Calculated properties

| crystal | theory | remark | result |
|---|---|---|---|
| gas-phase formation of YHCl2 and SiCl(CH3)3 from YCl3 and SiH(CH3)3 via ligand exchange | PW6B95-D3(BJ)//ωB97X-D3(BJ) | not checked against measurements | ΔH_rxn at 298 K 119.7 kJ mol⁻¹ |
| gas-phase reaction IrO2 → IrO + O | CCSD(T)//PBE0-D3(BJ) | not checked against measurements; the program warned about an electronic state; spin-orbit coupling is treated only roughly | enthalpy of reaction at 298 K 552.4 kJ mol⁻¹ |